formula  symmetry  system  theory  electronic DOS in a window of about ±0.4 eV centered on the Fermi energy [states/eV per atom]
ordered PtGe0.5Si0.5  P21/m, monoclinic  Ge-site As, 25% As-doped  WC  0.326